Calculated properties

intermetallic Sr₂ZnBi₂ (space group Ibam); r2SCAN+rVV10; plasma frequency: 0.28 eV; rms Fermi velocity: 2.07 ×10⁵ m/s; lowest plasma frequency: 0.24 eV; highest plasma frequency: 0.32 eV
intermetallic Ba₂Sr₆Pd (space group Fm-3m); r2SCAN; plasma frequency: 2.03 eV; rms Fermi velocity: 3.55 ×10⁵ m/s; resistivity times mean free path: 44.7 ×10⁻¹⁶ Ω m²; spin polarisation of current: -3 %
intermetallic CaPt₆Ga₄ (space group P-6m2); r2SCAN; plasma frequency: 3.81 eV; rms Fermi velocity: 5.39 ×10⁵ m/s; resistivity times mean free path: 19.8 ×10⁻¹⁶ Ω m²; lowest plasma frequency: 3.14 eV; highest plasma frequency: 4.10 eV; resistivity times mean free path along best axis: 17.5 ×10⁻¹⁶ Ω m²
holmium nickel arsenide (HoNi₄As₂) (space group P4₂/mnm); r2SCAN; plasma frequency: 2.83 eV; rms Fermi velocity: 2.56 ×10⁵ m/s; resistivity times mean free path: 17.7 ×10⁻¹⁶ Ω m²; lowest plasma frequency: 2.38 eV; highest plasma frequency: 3.58 eV; resistivity times mean free path along best axis: 11.8 ×10⁻¹⁶ Ω m²
ScIrSn (space group P-62m); r2SCAN; plasma frequency: 3.19 eV; rms Fermi velocity: 3.89 ×10⁵ m/s; resistivity times mean free path: 20.0 ×10⁻¹⁶ Ω m²; lowest plasma frequency: 2.97 eV; highest plasma frequency: 3.60 eV; resistivity times mean free path along best axis: 15.5 ×10⁻¹⁶ Ω m²
intermetallic Mg₂Pt₂Al (space group Immm); r2SCAN; plasma frequency: 6.67 eV; rms Fermi velocity: 10.3 ×10⁵ m/s; resistivity times mean free path: 11.8 ×10⁻¹⁶ Ω m²; lowest plasma frequency: 4.91 eV; highest plasma frequency: 8.32 eV; resistivity times mean free path along best axis: 7.61 ×10⁻¹⁶ Ω m²
intermetallic Sc₃Pd₂In (space group P4/mmm); r2SCAN; plasma frequency: 5.12 eV; rms Fermi velocity: 5.77 ×10⁵ m/s; resistivity times mean free path: 11.3 ×10⁻¹⁶ Ω m²; lowest plasma frequency: 4.70 eV; highest plasma frequency: 5.32 eV; resistivity times mean free path along best axis: 10.3 ×10⁻¹⁶ Ω m²
calcium iridium germanide (Ca₃Ir₂Ge₂) (space group Pbcm); r2SCAN; plasma frequency: 1.94 eV; rms Fermi velocity: 3.07 ×10⁵ m/s; resistivity times mean free path: 43.5 ×10⁻¹⁶ Ω m²; lowest plasma frequency: 1.16 eV; highest plasma frequency: 2.40 eV; resistivity times mean free path along best axis: 31.4 ×10⁻¹⁶ Ω m²
magnesium palladium telluride (MgPd₆Te₂) (space group P-62m); r2SCAN; plasma frequency: 3.54 eV; rms Fermi velocity: 4.55 ×10⁵ m/s; resistivity times mean free path: 19.8 ×10⁻¹⁶ Ω m²; lowest plasma frequency: 3.32 eV; highest plasma frequency: 3.94 eV; resistivity times mean free path along best axis: 16.8 ×10⁻¹⁶ Ω m²
Ca2Ni3Ga5 (space group Ibam); r2SCAN; plasma frequency: 3.22 eV; rms Fermi velocity: 3.86 ×10⁵ m/s; resistivity times mean free path: 19.7 ×10⁻¹⁶ Ω m²; lowest plasma frequency: 2.94 eV; highest plasma frequency: 3.66 eV; resistivity times mean free path along best axis: 16.2 ×10⁻¹⁶ Ω m²
Y₄AuCSb (space group Cmcm); r2SCAN; plasma frequency: 1.33 eV; rms Fermi velocity: 2.58 ×10⁵ m/s; resistivity times mean free path: 77.3 ×10⁻¹⁶ Ω m²; lowest plasma frequency: 1.21 eV; highest plasma frequency: 1.44 eV; resistivity times mean free path along best axis: 64.9 ×10⁻¹⁶ Ω m²
intermetallic Ag₂Au₃Zn₇ (space group P2/m); r2SCAN; plasma frequency: 7.04 eV; rms Fermi velocity: 11.9 ×10⁵ m/s; resistivity times mean free path: 12.2 ×10⁻¹⁶ Ω m²; lowest plasma frequency: 5.30 eV; highest plasma frequency: 8.72 eV; resistivity times mean free path along best axis: 8.44 ×10⁻¹⁶ Ω m²
nickel aluminum silicide (NiAl₂Si) (space group Pnma); r2SCAN; plasma frequency: 4.77 eV; rms Fermi velocity: 7.24 ×10⁵ m/s; resistivity times mean free path: 16.8 ×10⁻¹⁶ Ω m²; lowest plasma frequency: 4.20 eV; highest plasma frequency: 5.70 eV; resistivity times mean free path along best axis: 12.5 ×10⁻¹⁶ Ω m²
Zr₄P₃S (space group R-3m); r2SCAN; plasma frequency: 4.94 eV; rms Fermi velocity: 6.34 ×10⁵ m/s; resistivity times mean free path: 13.6 ×10⁻¹⁶ Ω m²; lowest plasma frequency: 3.21 eV; highest plasma frequency: 5.60 eV; resistivity times mean free path along best axis: 10.7 ×10⁻¹⁶ Ω m²
bismuth chromium selenide (Bi₂CrSe₄) (space group C2/m); r2SCAN+rVV10; plasma frequency: 1.23 eV; rms Fermi velocity: 3.24 ×10⁵ m/s; resistivity times mean free path: 110 ×10⁻¹⁶ Ω m²; lowest plasma frequency: 0.82 eV; highest plasma frequency: 1.49 eV; resistivity times mean free path along best axis: 84.0 ×10⁻¹⁶ Ω m²
calcium ruthenium nitride (Ca₃RuN₃) (space group P6₃/m); r2SCAN; plasma frequency: 0.61 eV; rms Fermi velocity: 1.26 ×10⁵ m/s; resistivity times mean free path: 187 ×10⁻¹⁶ Ω m²; lowest plasma frequency: 0.41 eV; highest plasma frequency: 0.88 eV; resistivity times mean free path along best axis: 95.9 ×10⁻¹⁶ Ω m²
intermetallic La₂AuAl₂ (space group C2/m); r2SCAN; plasma frequency: 2.39 eV; rms Fermi velocity: 2.72 ×10⁵ m/s; resistivity times mean free path: 25.8 ×10⁻¹⁶ Ω m²; lowest plasma frequency: 2.16 eV; highest plasma frequency: 2.55 eV; resistivity times mean free path along best axis: 21.5 ×10⁻¹⁶ Ω m²
MnPt5 (space group C2/m); r2SCAN; plasma frequency: 4.87 eV; rms Fermi velocity: 3.58 ×10⁵ m/s; resistivity times mean free path: 8.92 ×10⁻¹⁶ Ω m²; lowest plasma frequency: 3.70 eV; highest plasma frequency: 5.59 eV; resistivity times mean free path along best axis: 6.97 ×10⁻¹⁶ Ω m²
LiPaAsO (space group P4/nmm); r2SCAN; plasma frequency: 1.11 eV; rms Fermi velocity: 1.78 ×10⁵ m/s; resistivity times mean free path: 74.6 ×10⁻¹⁶ Ω m²; lowest plasma frequency: 1.05 eV; highest plasma frequency: 1.14 eV; resistivity times mean free path along best axis: 72.8 ×10⁻¹⁶ Ω m²
La12Co5Ni (space group C2/m); r2SCAN+rVV10; plasma frequency: 2.90 eV; rms Fermi velocity: 3.24 ×10⁵ m/s; resistivity times mean free path: 20.4 ×10⁻¹⁶ Ω m²; lowest plasma frequency: 2.20 eV; highest plasma frequency: 3.28 eV; resistivity times mean free path along best axis: 16.7 ×10⁻¹⁶ Ω m²
Ni₅GeSb (space group P4/mmm); r2SCAN; plasma frequency: 4.05 eV; rms Fermi velocity: 3.76 ×10⁵ m/s; resistivity times mean free path: 12.3 ×10⁻¹⁶ Ω m²; lowest plasma frequency: 3.79 eV; highest plasma frequency: 4.51 eV; resistivity times mean free path along best axis: 9.96 ×10⁻¹⁶ Ω m²
Ag₂CuSbSe₄ (space group I-42m); r2SCAN+rVV10; plasma frequency: 1.00 eV; rms Fermi velocity: 2.86 ×10⁵ m/s; resistivity times mean free path: 147 ×10⁻¹⁶ Ω m²; lowest plasma frequency: 0.89 eV; highest plasma frequency: 1.06 eV; resistivity times mean free path along best axis: 141 ×10⁻¹⁶ Ω m²
intermetallic Sc₃ZrRh₄ (space group R-3m); r2SCAN; plasma frequency: 4.88 eV; rms Fermi velocity: 4.84 ×10⁵ m/s; resistivity times mean free path: 11.1 ×10⁻¹⁶ Ω m²; lowest plasma frequency: 4.82 eV; highest plasma frequency: 4.91 eV; resistivity times mean free path along best axis: 11.0 ×10⁻¹⁶ Ω m²
intermetallic ScHfCu₆ (space group Pmm2); r2SCAN; plasma frequency: 4.23 eV; rms Fermi velocity: 4.72 ×10⁵ m/s; resistivity times mean free path: 14.0 ×10⁻¹⁶ Ω m²; lowest plasma frequency: 3.80 eV; highest plasma frequency: 4.87 eV; resistivity times mean free path along best axis: 10.8 ×10⁻¹⁶ Ω m²